{"compound": "SiCl2SiCl3 adsorbed on Si-terminated tetragonal MoSi2(112) precovered with 3.2 CH per nm²", "system": "lateral cell area: 1.24 nm²", "method": "rev-vdW-DF2", "nearest-neighbor distance from adsorbate Si to surface Si [Å]": 2.35, "maximum Cl-Si bond length within the adsorbate [Å]": 2.09, "intra-adsorbate Si–Si bond length [Å]": 2.36}